DFT results

rutile SnO$_{2}$, Al-for-Sn substitution adjacent to an Al-for-Sn substitution, charge -1, spin 1/2, about Cs symmetry, nucleus: Sn with 6 O at 2.05 to 2.11 Å, 3.55 Å from the atom with the most spin | DD-PBE0 on HSE06 geometries (remark: the isotropic part lacks core polarization) | isotropic component of the tin-119 hyperfine tensor: 12.9 MHz | A$_{dip}$(¹¹⁹Sn) (A∥ = A$_{iso}$ + 2A_dip): -0.54 MHz